Simulation summary

HSE06@PBE run on HfSn2Se6 (No. 12) finished: calculated smallest direct gap = 1.139 eV
MACE-MPA-0 (machine-learned potential) run on TiCo2Al2 (No. 107) finished: energy of formation = -0.49 eV/atom